DFT results

Formula & Space group & Functional & Remark & Mixing enthalpy with respect to R3m Cd2Hg3Se2Te3 and R3m Cd2Hg3Se2S3 [meV per atom] \\
\hline
Cd4 Hg6 S5 Se4 Te1 & Pm, No. 6 & sX-LDA & doubtful: it includes the strain energy of another functional's geometry & 16.61 \\
Cd2 Hg3 S2 Se2 Te1 & Pm, No. 6 & r2SCAN & - & 16.95 \\